{"formula": "Pt/Ru(0001) at +1% strain, 300 °C, 3000 Pa", "xc": "PBE", "minimum exchange energy with the second layer [eV]": 0.70, "activation energy of the reaction between O and H atoms [eV]": 0.67, "OH + H activation energy (E_a) [eV]": 0.29, "log10(time to clean [s])": -5.85}
{"formula": "Pt3Sn/Ru(0001) at +1% strain, 160 °C, 700 Pa", "xc": "RPBE", "minimum exchange energy with the second layer [eV]": 1.16, "activation energy of the reaction between O and H atoms [eV]": 0.53, "OH + H activation energy (E_a) [eV]": 0.43}